Calculated properties

Q: What does ωB97M-V//ωB97X-D3(BJ) give for gaseous AlBr3(OMe2) (name: tribromo(dimethyl ether)aluminium)?
A: The Al 3s character of the added electron's orbital in the dissociated anion is 36 %, the Br 4p character of the added electron's orbital in the dissociated anion is 29 %, the Al 3p character of the added electron's orbital in the dissociated anion is 25 %, the excess-electron MO character beyond the occupied free-atom AO shells in the dissociated anion is 9 % and the ⟨r²⟩^(1/2) of the extra electron's orbital in the dissociated anion is 2.2 angstrom.

Task: estimate the B2GP-PLYP-D3(BJ)//ωB97X-D3(BJ) result for the gas-phase dissociative ionization e⁻ + Si(OMe)3(O2CH) → Si(OMe)3 + O2CH⁺ (rearranged) + 2 e⁻ (remark: not checked against measurements).
Answer: minimum energy thermochemically required for the reaction at 0 K 12.98 eV

Q: What does ωB97M-V//r²SCAN+rVV10 give for the reaction Sc* + F* + Sn(acac)2(g) → Sc(acac)* + SnF(acac)(g) at a top Sc atom (originally bonded to 5 F) on ScF3(100) at its fivefold site (1.62 nm² cell) (remark: not checked against measurements)?
A: The ligand-uptake reaction energy is -1.14 eV.

Task: estimate the optB88-vdW//r²SCAN+rVV10 result for a full inhibitor layer of hexamethyldisilazane (bound by SiMe3(NHSiMe3) → Si2C6H18N* + ½ H2) on TiN (100), bare (1.78 nm² supercell, coverage of 1.7 molecules/nm²) (remark: r2SCAN+rVV10 missed its lab check on layers' densities and losses; its electronic state is in doubt).
Answer: reaction energy per molecule, averaged over the layer -1.16 eV and reaction energy for returning the most weakly bound molecule to the layer -1.39 eV

Q: What does optB88-vdW//rev-vdW-DF2 give for Ru(CH2CHCH2)2* + H* -> Ru(CH2CHCH2)* + CH3CHCH2* on Ru (0001) (remark: this method puts whole depositions too far uphill)?
A: The energy of reaction with all species adsorbed separately is 0.08 eV.

Q: What does r²SCAN+rVV10 give for a short-circuited SrNbO3/KNbO3/SrNbO3 (001) capacitor with a tetragonal P4mm film and NbO2-terminated electrodes (17 cation planes thick, ending in KO, cubic perovskite SrNbO3 strained to fit the film, abrupt single-domain model, polarity named as it started, planes counted from the interface that the polarization points away from) (remark: not checked against measurements; the film lost most of its polarization as it relaxed)?
A: The out-of-plane polar shift between the cation and anion sublattices at cation layer 7 is 0.07 angstrom, the out-of-plane polar shift between the cation and anion sublattices at cation layer 8 is 0.08 angstrom, the out-of-plane polar shift between the cation and anion sublattices at cation layer 9 is 0.03 angstrom, the out-of-plane polar shift between the cation and anion sublattices at cation layer 10 is 0.00 angstrom, the out-of-plane polar shift between the cation and anion sublattices at cation layer 11 is -0.03 angstrom and the out-of-plane polar shift between the cation and anion sublattices at cation layer 12 is -0.08 angstrom.

Task: estimate the PBEsol on r²SCAN geometries result for dissolved W in Nb2N in P-31m, #162 (element-rich limits at μ_i = μ_i(pure element) or where a vacancy formation energy reaches zero, other compounds neglected) (remark: the same calculation in r2SCAN missed its lab check).
Answer: equilibrium E_a for Nb-vacancy-assisted diffusion from the ground-state site, Nb-rich 6.73 eV and equilibrium E_a for Nb-vacancy-assisted diffusion from the ground-state site, N-rich 5.12 eV

Task: estimate the r²SCAN-D4//ωB97X-D3(BJ) result for the gas-phase ion-pair formation e⁻ + RhH(PF3) → Rh(PF3)⁺ + H⁻ + e⁻ (remark: not checked against measurements).
Answer: minimum energy thermochemically required for the reaction at 0 K 9.97 eV

Task: estimate the ωB97M-V with measured sublimation enthalpies and rev-vdW-DF2's formation energy of the solid result for the reaction Ni(tmeda)Cl2(g) + 2 SiH3CH3(g) → NiSi2(s) + tmeda(g) + C2H2(g) + 4 H2(g) + 2 HCl(g) (tmeda: tetramethylethylenediamine) (remark: this method missed its lab check).
Answer: enthalpy change of the reaction at 298 K 3.56 eV

Q: What does r²SCAN on PBEsol geometries give for randomly placed Ru atoms on Si sites in RuSi in Pm-3m, #221 (6.1 defects per 100 lattice sites, i.e. 12% of the Si sublattice)?
A: The approximate Si share of the projected DOS at the Fermi level is 7 % and the approximate Ru share of the projected DOS at the Fermi level is 93 %.

Q: What does DFT-r2SCAN give for an O atom (bonded to 2 In and 1 Ga; 3.77 Å from the defect) at an O vacancy holding one H (charge +1; as H on metal; the missing O was bonded to 1 In, 1 Ga and 1 Zn; nearest metals Ga at 2.0 Å, In at 2.3 Å, Zn at 2.5 Å, Ga at 2.8 Å and Ga at 3.2 Å) in amorphous InGaZnO4 (remark: not checked against measurements; a learned potential made the glass; without the cell's charged background, about 0.2 eV higher per unit of positive charge; with the core hole its sign may differ)?
A: The initial-state oxygen 1s core-electron binding energy minus its mean value in the film without defects is -0.39 eV and the initial-state oxygen 1s core-electron binding energy minus that of the same atom without the defect is 0.19 eV.

Q: What does DFT-HSE06 give for migration of the Sn interstitial in Ge-I (path: the lowest for long-range travel, charge +2) (remark: a rival form or path lies close; the same calculation in r2SCAN missed its lab check)?
A: The migration volume (positive if pressure raises the barrier) is -0.6 Å^3, the strain derivative of the migration barrier for biaxial strain in the (001) plane (tensile positive) is 3 meV/%, the minimum strain derivative of the migration barrier over orientations, uniaxial stress along [110] (tensile strain positive) is -18 meV/% and the highest change in migration barrier per unit tensile strain over all orientations, uniaxial stress along [110] is 21 meV/%.

Task: estimate the scalar-relativistic r²SCAN result for an isolated pair of neutral Cs and Hf atoms (lowest electronic state found, spin-unrestricted).
Answer: N↑ − N↓ at 2.8 Å separation 3 and N↑ − N↓ at 3 Å separation 3

Task: estimate the LAK on r²SCAN geometries result for an O atom (bonded to 1 In and 2 Ga; 2.44 Å from the defect) at interstitial H (charge +1; as a hydroxyl; nearest metals Zn at 2.4 Å, Ga at 2.4 Å, In at 2.4 Å, Ga at 2.8 Å and In at 2.8 Å) in amorphous In-Ga-Zn oxide (In:Ga:Zn = 1:2:1) (remark: such values missed their lab check; a learned potential made the glass).
Answer: C_Q(¹⁷O) 5.81 MHz

Task: estimate the rev-vdW-DF2 result for 1L H-MoSTe (Te-Mo-S, Te side down) on 1L WSe2 in the AbA CaC configuration (anion positions in capital letters, lowest plane first, strained to remove the lattice mismatch) (remark: not checked against measurements; sensitive to the choice of valence shells).
Answer: ΔE relative to AbA BcB stacking -6.61 meV per unit cell and van der Waals gap (distance between facing atomic planes) 3.362 angstrom

Task: estimate the r²SCAN on HSE06 geometries result for the P-B pair (P_Si–B_Si) in alpha-quartz SiO2 in P3221, #154 (charge +1, spin 1/2, about C1 symmetry, nucleus: B with 4 O at 1.39 to 1.51 Å, part of the defect, 1.47 Å from the atom with the most spin) (remark: in a test radical the isotropic part was over 25% off the all-electron value).
Answer: isotropic component of the boron-11 hyperfine interaction -19.5 MHz and b(¹¹B) (A∥ = a + 2b) -2.14 MHz